{"compound": "Li2H4TeO6", "space_group": "C2/m, #12", "method": "r2SCAN+rVV10", "G-modulus [GPa]": 38, "elastic modulus [GPa]": 93}
{"compound": "Sr2HfTaO6", "space_group": "P2_1/c, #14", "method": "r²SCAN", "G-modulus [GPa]": 78, "elastic modulus [GPa]": 204}